{"formula": "monoclinic IGZO", "sg": "P2/m", "case": "W_In-V_In pair, Ga and Zn ordered in rows, charge 0, on the In site with 6 O at 2.15 to 2.21 Å and the In site with 6 O at 2.17 to 2.23 Å, atom: W with 6 O at 1.83 to 2.17 Å, part of the defect", "xc": "PBEsol ΔSCF on r2SCAN geometries", "remark": "such values missed their lab check, which had only other elements; less sure, as charge may have moved towards the hole", "W 4f core-level binding energy shift relative to substitutional W on the Ga site in charge state +3 [eV]": -1.15}
{"formula": "2H-WSe2", "sg": "P63/mmc", "case": "Cl on Se's site next to a vacancy of Se, 2H polytype, at the measured lattice, charge -1, atom: W with 1 Cl at 2.45 Å, 4 Se at 2.49 to 2.60 Å and 1 W at 2.78 Å, 2.4 Å from the defect", "xc": "PBEsol ΔSCF on r2SCAN geometries", "remark": "such values missed their lab check, which had only other elements", "W 4f core-level shift relative to the perfect crystal [eV]": -0.55}
{"formula": "amorphous Al2O3 sandwiched between W(110) electrodes with 6.2 additional O atoms/nm²", "case": "W atom (bonded to 1 O at 2.04 Å and 10 W at 2.62 to 3.27 Å; bonded to the added O; 2.2 Å into the electrode from the electrode's outer plane) at interstitial O (3.3 Å into the electrode from the electrode's outer plane) in a stack", "xc": "LAK ΔSCF on r2SCAN geometries", "remark": "atoms' shifts narrowly missed their lab check; one small model of the interface; the stack has a lower, rebuilt form", "W 4f CLS vs. the same atom with the defect absent [eV]": 0.21}
{"formula": "2H-WS2", "sg": "P63/mmc", "case": "N on S's site, 2H polytype, at the measured lattice, charge -1, atom: W with 1 N at 2.03 Å and 5 S at 2.41 to 2.42 Å, 2.0 Å from the defect", "xc": "r2SCAN ΔSCF", "remark": "such values missed their lab check, which had only other elements", "W 4f core-level shift relative to the perfect crystal [eV]": -0.43, "initial-state term of ΔEB(W 4f) (defective minus perfect crystal) [eV]": -0.47, "screening contribution to the W 4f binding-energy shift with respect to the pristine crystal [eV]": 0.04}
{"formula": "wurtzite gallium nitride", "sg": "P63mc", "case": "W_i defect, charge +4, atom: W with 5 N at 1.78 to 2.24 Å and 5 Ga at 2.42 to 2.65 Å, part of the defect", "xc": "r2SCAN ΔSCF", "remark": "such values missed their lab check, which had only other elements; the reference defect: metastable, as the same atoms form a lower defect", "W 4f BE shift referenced to the W_i defect with charge 0 [eV]": 4.40, "initial-state component of the W 4f XPS chemical shift, referenced to the tungsten interstitial in the 0 charge state [eV]": 4.33, "core-hole screening contribution to the W 4f binding-energy shift with respect to the tungsten interstitial with charge 0 [eV]": 0.07}
{"formula": "monoclinic HfO2(010) between W(110) electrodes with 5.6 more O per nm²", "case": "W atom (bonded to 1 Cl at 2.58 Å and 10 W at 2.59 to 3.21 Å; bonded to the added Cl; in the electrode's outer plane) at Cl on O's site (2.1 Å into the monoclinic HfO2(010) from the electrode's outer plane) in a stack", "xc": "LAK ΔSCF on r2SCAN geometries", "remark": "atoms' shifts narrowly missed their lab check; one small model of the interface; includes a wider rearrangement of the stack; atoms move off their sites", "W 4f CLS vs. the same atom with the defect absent [eV]": -0.48}
{"formula": "monoclinic hafnium oxide", "case": "W_Hf-O_i pair, charge 0, atom: W with 8 O at 1.88 to 2.47 Å, part of the defect", "xc": "HSE06 ΔSCF on r2SCAN geometries", "remark": "such values missed their lab check, which had only other elements", "W 4f core-level binding energy shift relative to substitutional W on the Hf site in charge state +2 [eV]": -0.87}
{"formula": "amorphous HfO2 on monolayer WSe2", "case": "W atom (bonded to 5 Se at 2.49 to 2.54 Å and 1 W at 3.09 Å; 2.5 Å from the defect's centre; 3.1 Å into the monolayer WSe2 from the interface) at a Se vacancy (charge -1; spin moment 1 μB; 1.6 Å into the monolayer WSe2 from the interface) in a stack", "xc": "PBEsol ΔSCF on HSE06+D3(BJ) geometries", "remark": "atoms' shifts narrowly missed their lab check; one small model of the interface; the mean of any spin-split line", "core-level W 4f binding-energy shift (relative to the mean line inside the monolayer WSe2 without the defect) [eV]": -0.58}
{"formula": "HfZrO4", "sg": "Pc", "case": "N on O's site next to W on Hf's site, polar orthorhombic phase, Hf and Zr in alternate (001) planes, charge +1, on the O site with 2 Hf at 2.04 to 2.13 Å and 1 Zr at 2.17 Å, atom: W with 1 N at 1.76 Å and 6 O at 1.99 to 2.36 Å, part of the defect", "xc": "PBEsol ΔSCF on r2SCAN geometries", "remark": "such values missed their lab check, which had only other elements", "W 4f core-level binding energy shift relative to substitutional W on the Hf site in charge state +2 [eV]": -1.17}